SiCl4(a) → SiCl3(a) + Cl(a) on the Ru(0001) facet; harmonic transition-state theory on RPBE//rev-vdW-DF2 (remark: the reactant is unbound in this method, so this means little); log10 of the forward rate constant in s⁻¹ at 200 °C: 9.2; log10 of the forward rate constant in s⁻¹ at 300 °C: 9.9; log10 of the forward rate constant in s⁻¹ at 400 °C: 10.4